DFT results

crystal & space group & method & remark & structural energy difference relative to the P$\bar{3}$1m form [meV per atom] \\
\hline
dichromium nitride & No. 141 & PET-OMat-S (machine-learned potential) & - & 106.4 \\
AgCu$_{8}$ & No. 139 & OFR2 & doubtful: it includes the strain energy of another functional's geometry & -8.15 \\
diiron nitride & No. 60 & SCAN & doubtful: it includes the strain energy of another functional's geometry & 11.92 \\